Computed values

Calculations on CoCr<sub>2</sub>O<sub>7</sub> (C2) with DFT (PBE) yield a formation energy of -1.55 eV per atom. With r2SCAN meta-GGA, we obtain for strontium digermanide (Cmmm) a formation energy of -0.49 eV per atom. With r2SCAN meta-GGA, we obtain for KBe<sub>2</sub>H<sub>5</sub> (C2) a formation energy of -0.24 eV per atom. With r2SCAN+D4, we obtain for xenon difluoride (I4/mmm) a formation energy of -0.65 eV per atom. Experiment gives it a formation enthalpy of -39.2 kcal/mol (solid, 298 K). With r2SCAN meta-GGA, we obtain for Li<sub>2</sub>MnClF<sub>4</sub> (C2/m) a formation energy of -2.77 eV per atom. Calculations on CuNiBr4 (P21) with r2SCAN+U+rVV10 yield a formation energy of -0.53 eV per atom. Calculations on As<sub>2</sub>SO<sub>6</sub> (P2<sub>1</sub>2<sub>1</sub>2) with r2SCAN+rVV10 yield a formation energy of -1.33 eV per atom. In experiments on As2SO6 (phase not stated), the formation enthalpy is -1194.3 kJ/mol (298.15 K). With r2SCAN meta-GGA, we obtain for CoMnSi<sub>2</sub>N<sub>4</sub> (P222<sub>1</sub>) a formation energy of -0.88 eV per atom. Calculations on MnFeSc<sub>2</sub>O<sub>6</sub> (Pc) with r2SCAN meta-GGA yield a formation energy of -2.82 eV per atom. With r2SCAN meta-GGA, we obtain for Cs2As4O7 (C2) a formation energy of -1.46 eV per atom. With r2SCAN meta-GGA, we obtain for TlCrICl<sub>2</sub> (P4mm) a formation energy of -1.09 eV per atom. Calculations on MnPtO<sub>3</sub> (R-3) with r2SCAN+rVV10 yield a formation energy of -1.21 eV per atom. Calculations on PNH<sub>3</sub>F (P2<sub>1</sub>/c) with r2SCAN+D4 yield a formation energy of -0.71 eV per atom. With r2SCAN meta-GGA, we obtain for U<sub>4</sub>RhGa<sub>12</sub> (Im-3m) a formation energy of -0.50 eV per atom. With r2SCAN meta-GGA, we obtain for CeZn<sub>5</sub> (P6/mmm) a formation energy of -0.32 eV per atom. Calculations on LiPdVO<sub>4</sub> (Imma) with r2SCAN meta-GGA yield a formation energy of -1.89 eV per atom. With HSE06 hybrid DFT, we obtain for LiUSe<sub>2</sub> (R-3m) a formation energy of -1.70 eV per atom. With r2SCAN meta-GGA, we obtain for SrTh<sub>4</sub>O<sub>9</sub> (I-4) a formation energy of -3.94 eV per atom. Calculations on hexagonal Ru3CeB2 (P6/mmm) with DFT (PBE) yield a formation energy of -0.49 eV per atom. Calculations on Cu<sub>2</sub>ZnTcO<sub>6</sub> (Fmmm) with r2SCAN meta-GGA yield a formation energy of -1.19 eV per atom. Calculations on pyrite-type palladium diantimonide with r2SCAN meta-GGA yield a formation energy of -0.34 eV per atom. With r2SCAN meta-GGA, we obtain for CsMn<sub>4</sub>AsS<sub>3</sub> (I4mm) a formation energy of -0.95 eV per atom. With DFT (PBE), we obtain for Rb2Gd3AsS4 (R3m) a formation energy of -1.77 eV per atom. Calculations on HfTaCo (Fmmm) with r2SCAN meta-GGA yield a formation energy of -0.17 eV per atom. Calculations on ScNi4Cd (F-43m) with r2SCAN meta-GGA yield a formation energy of -0.34 eV per atom. Calculations on NaTl-type LiIn with r2SCAN meta-GGA yield a formation energy of -0.36 eV per atom. Calculations on TlI-type silver(I) chloride with DFT (PBE) yield a formation energy of -0.42 eV per atom. Experiment gives AgCl (Fm-3m) a formation enthalpy of -127 kJ/mol (298 K). Calculations on Mn<sub>2</sub>MoAl (Fm-3m) with BEEF-vdW yield a formation energy of -0.18 eV per atom. Calculations on Zr<sub>14</sub>Nb<sub>2</sub>Fe<sub>3</sub> (P6/mmm) with r2SCAN meta-GGA yield a formation energy of -0.02 eV per atom. With DFT (PBE), we obtain for Rb<sub>2</sub>CrF<sub>6</sub> (P-3m1) a formation energy of -2.75 eV per atom. With r2SCAN meta-GGA, we obtain for Y<sub>3</sub>Ni<sub>2</sub>BC<sub>4</sub> (I4mm) (NSP calculation) a formation energy of -0.42 eV per atom. With r2SCAN+U, we obtain for La<sub>2</sub>CrO<sub>2</sub>Br<sub>4</sub> (P-1) a formation energy of -2.53 eV per atom.